DFT results

H-terminated Si(001)-(2×1) under −1.5% in-plane strain, neutral Te atom on Si's site, surface cell area 2.29 nm² by rev-vdW-DF2//r²SCAN+rVV10 (remark: r2SCAN+rVV10 missed its lab check; includes a rearrangement of the surface) -> segregation energy from the ninth atomic layer to the third atomic layer (under a dimer row) (negative if favourable) -0.35 eV